Simulation summary

Formula; System; Method; Remark; Result
amorphous InGaZnO_x (In/Ga/Zn molar ratio 1/4/1); "O atom (neighbours Ga at 1.84 Å (which has 4 O), Ga at 1.88 Å (5 O), Zn at 1.94 Å (5 O); 2.48 Å from the defect) at interstitial H (charge -1; as H on metal; nearest metals Ga at 1.7 Å, Ga at 1.8 Å, Ga at 2.7 Å, Ga at 2.9 Å and Zn at 3.2 Å)"; HSE06 on r2SCAN geometries; "such values missed their lab check; a learned potential made the glass; usually not the lowest form at this charge"; "oxygen-17 quadrupolar coupling C_Q 5.57 MHz; electric-field-gradient (EFG) asymmetry η 0.65"
amorphous Ga-Zn-O with Ga:Zn = 2:1; "O atom (bonded to 2 Ga and 2 Zn; to 2 Ga and 1 Zn without the defect; 2.77 Å from the defect) at an O vacancy holding one H (charge -1; as H on metal; the missing O was bonded to 2 Ga and 1 Zn; nearest metals Ga at 1.7 Å, Zn at 2.0 Å, Ga at 2.5 Å, Zn at 3.0 Å and Ga at 3.1 Å)"; LAK on r2SCAN geometries; "such values missed their lab check; a learned potential made the glass; metals trap two of the electrons"; oxygen-17 quadrupolar coupling C_Q 3.43 MHz
amorphous InGaZnO_x (In/Ga/Zn molar ratio 2/3/1); "O atom (bonded to 1 In, 1 Ga and 1 Zn; 3.06 Å from the defect) at an O vacancy (charge 0; the missing O was bonded to 2 In, 1 Ga and 1 Zn; nearest metals In at 1.9 Å, Ga at 2.2 Å, Zn at 2.4 Å, In at 2.8 Å and Ga at 3.5 Å)"; r2SCAN; "such values missed their lab check; a learned potential made the glass"; "oxygen-17 quadrupolar coupling C_Q 4.46 MHz; electric-field-gradient (EFG) asymmetry η 0.27"
amorphous InGaZnO_x (In/Ga/Zn molar ratio 1/1/4); "O atom (bonded to 1 In and 3 Zn; 2.95 Å from the defect) at an O vacancy holding one H (charge -1; as H on metal; the missing O was bonded to 1 In and 3 Zn; nearest metals Zn at 1.7 Å, Zn at 1.9 Å, Zn at 2.0 Å, In at 2.4 Å and Zn at 3.6 Å)"; LAK on r2SCAN geometries; "such values missed their lab check; a learned potential made the glass; it may ionize in a larger cell; metals trap two of the electrons, and in HSE06 such forms are almost never as stable as charge +1; includes a lasting rearrangement of the glass; the sign means little, as η is near 1"; oxygen-17 quadrupolar coupling C_Q -1.69 MHz
a-InGaZnO4 at a low density of 5.53 g/cm³; "O atom (bonded to 3 In; 2.94 Å from the defect) at an O vacancy holding two H (charge 0; as two H on metals; the missing O was bonded to 3 In and 1 Ga; nearest metals Ga at 1.9 Å, In at 2.3 Å, In at 2.4 Å, In at 2.8 Å and Zn at 3.3 Å)"; LAK on r2SCAN geometries; "such values missed their lab check; a learned potential made the glass; includes a lasting rearrangement of the glass"; oxygen-17 quadrupolar coupling C_Q 5.11 MHz
amorphous In-Ga-O with In:Ga = 1:2; O atom (bonded to 1 In and 3 Ga at 1.91 to 2.32 Å), defect-free, melt-quenched sample 7; LAK on r2SCAN geometries; "such values missed their lab check; a learned potential made the glass"; oxygen-17 quadrupolar coupling C_Q 2.86 MHz
amorphous In-Zn-O with In:Zn = 2:1; "O atom (neighbours In at 2.10 Å (which has 5 O), In at 2.11 Å (5 O), In at 2.14 Å (5 O); 2.44 Å from the defect) at an O vacancy holding two H (charge 0; as two H on metals; the missing O was bonded to 4 In; nearest metals In at 2.1 Å, In at 2.3 Å, In at 2.4 Å, In at 2.8 Å and Zn at 3.7 Å)"; HSE06 on r2SCAN geometries; "such values missed their lab check; a learned potential made the glass"; "oxygen-17 quadrupolar coupling C_Q 5.01 MHz; electric-field-gradient (EFG) asymmetry η 0.56"
amorphous Ga2O3; "O atom (bonded to 3 Ga; 2.73 Å from the defect) at an O vacancy (charge +2; the missing O was bonded to 3 Ga; nearest metals Ga at 1.9 Å, Ga at 1.9 Å, Ga at 2.0 Å, Ga at 3.1 Å and Ga at 3.2 Å)"; HSE06 on r2SCAN geometries; "such values missed their lab check; a learned potential made the glass"; oxygen-17 quadrupolar coupling C_Q 6.40 MHz
amorphous In-Ga-Zn oxide (In:Ga:Zn = 5:1:3); "O atom (bonded to 2 In and 2 Zn; 3.23 Å from the defect) at an O vacancy (charge 0; the missing O was bonded to 1 In, 1 Ga and 1 Zn; nearest metals Ga at 1.4 Å, Zn at 1.6 Å, In at 2.1 Å, Zn at 3.3 Å and Zn at 3.4 Å)"; HSE06 on r2SCAN geometries; "such values missed their lab check; a learned potential made the glass"; oxygen-17 quadrupolar coupling C_Q -1.69 MHz
amorphous In-Zn oxide (In:Zn = 1:1); "O atom (bonded to 1 In and 3 Zn; 3.52 Å from the defect) at interstitial H (charge -1; as a hydroxyl; nearest metals Zn at 2.5 Å, Zn at 2.7 Å, In at 2.8 Å, In at 2.8 Å and In at 3.0 Å)"; HSE06 on r2SCAN geometries; "such values missed their lab check; a learned potential made the glass; it may ionize in a larger cell; metals trap two of the electrons, and in HSE06 such forms are almost never as stable as charge +1"; oxygen-17 quadrupolar coupling C_Q -3.51 MHz
amorphous In-Zn-O with In:Zn = 5:1; "O atom (bonded to 3 In and 1 Zn; 3.65 Å from the defect) at an O vacancy (charge +2; the missing O was bonded to 3 In and 1 Zn; nearest metals Zn at 2.1 Å, In at 2.4 Å, In at 2.5 Å, In at 2.6 Å and In at 3.1 Å)"; LAK on r2SCAN geometries; "such values missed their lab check; a learned potential made the glass; the sign means little, as η is near 1"; oxygen-17 quadrupolar coupling C_Q 3.47 MHz
In2O3 with an amorphous structure; "O atom (bonded to 4 In; 3.07 Å from the defect) at an O vacancy (charge 0; the missing O was bonded to 4 In; nearest metals In at 2.0 Å, In at 2.1 Å, In at 2.3 Å, In at 2.8 Å and In at 3.4 Å)"; r2SCAN; "such values missed their lab check; a learned potential made the glass; the structure isn't a minimum in HSE06; it may ionize in a larger cell"; "oxygen-17 quadrupolar coupling C_Q 1.94 MHz; electric-field-gradient (EFG) asymmetry η 0.69"
amorphous InGaZnO_x (In/Ga/Zn molar ratio 3/1/1); "O atom (bonded to 2 In and 2 Ga; 3.02 Å from the defect) at an O vacancy with one H 4.0 Å away (charge -1; as H on metal; the missing O was bonded to 2 In and 2 Zn; the metals nearest to the vacant site are Ga at 1.6 Å, In at 1.6 Å, Zn at 2.1 Å, Ga at 3.2 Å and Zn at 3.4 Å)"; r2SCAN; "such values missed their lab check; a learned potential made the glass; it may ionize in a larger cell; metals trap two of the electrons, and in HSE06 such forms are almost never as stable as charge +1"; "oxygen-17 quadrupolar coupling C_Q 3.55 MHz; electric-field-gradient (EFG) asymmetry η 0.79"
amorphous In-Zn-O with In:Zn = 1:3; "O atom (bonded to 4 Zn; 3.94 Å from the defect) at an O vacancy (charge 0; the missing O was bonded to 3 In and 1 Zn; nearest metals In at 1.8 Å, In at 2.0 Å, Zn at 2.5 Å, In at 2.7 Å and In at 3.5 Å)"; r2SCAN; "such values missed their lab check; a learned potential made the glass; it may ionize in a larger cell"; "oxygen-17 quadrupolar coupling C_Q 2.29 MHz; electric-field-gradient (EFG) asymmetry η 0.89"
amorphous Ga-Zn-O with Ga:Zn = 1:5; "O atom (bonded to 4 Zn; 3.35 Å from the defect) at an O vacancy with one H 2.1 Å away (charge -1; as H on metal; the missing O was bonded to 1 Ga and 2 Zn; the metals nearest to the vacant site are Ga at 1.4 Å, Zn at 1.7 Å, Zn at 1.7 Å, Zn at 2.9 Å and Ga at 3.2 Å)"; HSE06 on r2SCAN geometries; "such values missed their lab check; a learned potential made the glass; metals trap two of the electrons, and in HSE06 such forms are almost never as stable as charge +1"; oxygen-17 quadrupolar coupling C_Q -2.78 MHz
amorphous In-Ga oxide (In:Ga = 3:1); O atom (bonded to 4 In at 2.12 to 2.29 Å), defect-free, quenched sample 8; r2SCAN with semicore states; "such values missed their lab check; a learned potential made the glass"; oxygen-17 quadrupolar coupling C_Q 2.47 MHz